Simulation summary

Compound	Symmetry	Functional	Remark	ΔE_mix vs. I4/mcm Ba₃SiO₅ and I4/mcm Ba₃GeO₅ [meV per atom]
Ba₆SiGeO₁₀	I-42m	GGA-PBE	doubtful: it includes the strain energy of another functional's geometry	2.487